Calculated properties

crystal; symmetry; functional; remark; maximum zone-center phonon frequency (no LO-TO splitting) [1/cm]
Bi1 O4 Te1; C2, monoclinic; DFT (r2SCAN); without LO-TO splitting; 739
Ba2 Cu1 O6 Te1; P-1, triclinic; DFT (r2SCAN); without LO-TO splitting; 696